{"compound": "dissociation step *IrO(CH2CHCH2) → *IrO + *CH2CHCH2 on the (100) facet of Ir", "method": "RPBE//rev-vdW-DF2", "remark": "this method puts whole depositions too far uphill", "ΔEr (each adsorbed species calculated separately) [eV]": -1.20}
{"compound": "H-transfer step from adsorbed CH2CHCC to the Rh(100) surface, CH2CHCC* → CHCHCC* + H*", "method": "rev-vdW-DF2", "remark": "not checked against measurements", "ΔEr (each adsorbed species calculated separately) [eV]": -0.07}